Calculated properties

otherwise H-covered Si(001)-2×1 with rebonded SB steps, reaction SiH3CH3(g) → SiH3* + CH3* (dissociative adsorption) at two neighbouring rebonded atoms at a step's foot (bare Si and bare Si), 4.73 nm² cell
functional: transition-state theory on rev-vdW-DF2//r2SCAN+rVV10
remark: r2SCAN+rVV10 missed its lab check on barriers
log10 of the number of barrier crossings per second per free site from the gas at 1 Torr, 400 °C: -2.9
log10 of the number of barrier crossings per second per free site from the gas at 1 Torr, 600 °C: -1.8
log10 of the number of barrier crossings per second per free site from the gas at 1 Torr, 800 °C: -1.1
log10 of the number of barrier crossings per second per free site from the gas at 1 Torr, 1000 °C: -0.6
log10(k/s⁻¹) from the adsorbed state at 400 °C: 4.5
log10(k/s⁻¹) from the adsorbed state at 600 °C: 5.9

β-Si₃N₄(0001) surface with 6.0 NH₂ groups and 6.0 NH groups per nm², etch step (*N)2(*NH)Si(OH) + HF(g) → (*N)2(*NH)SiF + H2O(g) (HF replacing OH), cell area 1.50 nm²
functional: transition-state theory on RPBE//r2SCAN+rVV10
remark: r2SCAN+rVV10 missed its lab check on barriers
decadic logarithm of the barrier-crossing frequency per vacant site in s⁻¹ from the gas at 1 Torr and 250 °C: -11.9
decadic logarithm of the barrier-crossing frequency per vacant site in s⁻¹ from the gas at 1 Torr and 600 °C: -6.2
log10(k/s⁻¹) for barrier crossing from the adsorbed state at 25 °C: -19.8
log10(k/s⁻¹) for barrier crossing from the adsorbed state at 250 °C: -6.1
log10(k/s⁻¹) for barrier crossing from the adsorbed state at 600 °C: 1.1

amorphous SiO2 with 4.1 OH per nm², reaction O-H* + BCl3 → O-BCl2* + HCl (first ligand exchange), 1.45 nm² cell
functional: transition-state theory on RPBE//r2SCAN+rVV10
remark: r2SCAN+rVV10 missed its lab check on barriers; one patch of a glass that a learned potential made
log10 of the number of barrier crossings per second per free site from the gas at 1 Torr, 300 °C: -2.6
log10 of the number of barrier crossings per second per free site from the gas at 1 Torr, 400 °C: -2.1

(100) surface of Si₀.₅Ge₀.₅ in the 2×1 reconstruction with one F at each end of every dimer, etch step (*Ge)(*GeF)(*Si)SiF + HF(g) → (*Ge)(*GeF)SiF2 + *SiH (HF breaking the Si-Si back bond), 1.22 nm² surface cell, reaction at Si breaking its 2.35 Å bond, initial-state bond distances 1.59 Å (F), 2.35 Å (Si), 2.39 Å (Ge) and 2.47 Å (Ge)
functional: transition-state theory on HSE06-D3(BJ)//r2SCAN+rVV10
remark: r2SCAN+rVV10 missed its lab check on barriers; one random arrangement of the alloy
decadic logarithm of the barrier-crossing frequency per vacant site in s⁻¹ from the gas at 1 Torr and 25 °C: -18.1
decadic logarithm of the barrier-crossing frequency per vacant site in s⁻¹ from the gas at 1 Torr and 250 °C: -9.1
decadic logarithm of the barrier-crossing frequency per vacant site in s⁻¹ from the gas at 1 Torr and 600 °C: -4.3
log10(k/s⁻¹) for barrier crossing from the adsorbed state at 25 °C: -15.4
log10(k/s⁻¹) for barrier crossing from the adsorbed state at 250 °C: -3.4
log10(k/s⁻¹) for barrier crossing from the adsorbed state at 600 °C: 3.0

Ge(111) surface covered with adsorbed chlorine, reaction SiH4(g) + Cl* → H* + SiH3Cl(g) (exchange with a surface group; the two bonds swap partners) at a surface Ge atom, 1.25 nm² supercell
functional: transition-state theory on RPBE//r2SCAN+rVV10
remark: not checked against measurements
log10 of the number of barrier crossings per second per free site from the gas at 1 Torr, 300 °C: -17.3
log10 of the number of barrier crossings per second per free site from the gas at 1 Torr, 400 °C: -14.2
log10 of the number of barrier crossings per second per free site from the gas at 1 Torr, 500 °C: -12.0

hydroxylated wurtzite ZnO(0001), with 5.6 bridging OH per nm², reaction O-ZnEt* + O3 → O-Zn(CH2CH2-OOOH)* (oxidant's insertion; following O-H* + ZnEt2 → O-ZnEt* + C2H6; the grafted Zn is bonded to one O and one OH of the surface), 1.08 nm² cell
functional: transition-state theory on RPBE//r2SCAN+rVV10
remark: not checked against measurements; a higher saddle may lie on the way; a spin crossing wasn't calculated; one determinant describes ozone poorly; the polar slab has an unscreened field
log10 of the number of barrier crossings per second per free site from the gas at 1 Torr, 300 °C: 2.4
log10 of the number of barrier crossings per second per free site from the gas at 1 Torr, 400 °C: 2.4

fluorinated α-Al2O3(0001), with 15.3 bridging F per nm², etch step *AlF3 + HF(g) → *AlF3-F + H (on 1 O) (HF splitting its H-F bond), cell area 1.37 nm²
functional: transition-state theory on rev-vdW-DF2//r2SCAN+rVV10
remark: not checked against measurements; a lower path may exist; a surface atom is also pulled from its site
decadic logarithm of the barrier-crossing frequency per vacant site in s⁻¹ from the gas at 1 Torr and 25 °C: -60.5
decadic logarithm of the barrier-crossing frequency per vacant site in s⁻¹ from the gas at 1 Torr and 250 °C: -33.4
decadic logarithm of the barrier-crossing frequency per vacant site in s⁻¹ from the gas at 1 Torr and 600 °C: -18.9
log10(k/s⁻¹) for barrier crossing from the adsorbed state at 25 °C: -53.6